First-principles data

With a switching path (energies and Berry phases in r2SCAN), we obtain for Bi2MnTiO6 (space group P21) an ideal switching field of 38.6 MV/cm.

With a switching path (energies and Berry phases in r2SCAN), we obtain for Zn₃FeTi₄O₁₂ (space group No. 146) an ideal switching field of 164.9 MV/cm.

With a switching path (energies and Berry phases in r2SCAN), we obtain for AlN (space group No. 31) an ideal switching field of 52.2 MV/cm.

With a switching path (energies and Berry phases in r2SCAN+rVV10), we obtain for RbLi₂I₃ (space group No. 31) an ideal switching field of 15.3 MV/cm.

With a switching path (energies and Berry phases in r2SCAN), we obtain for WSb₂O₆ (space group No. 42) an ideal switching field of 18.0 MV/cm.

Calculations on WMoO₆ (space group No. 7) with a switching path (energies and Berry phases in r2SCAN+U) yield an ideal switching field of 22.0 MV/cm.

With a switching path (energies and Berry phases in r2SCAN+U), we obtain for WMo₇O₂₄ (space group No. 1) an ideal switching field of 252.4 MV/cm.

Calculations on Na₆CuIn₇Se₁₄ (space group No. 146) with a switching path (energies and Berry phases in r2SCAN) yield an ideal switching field of 6.8 MV/cm.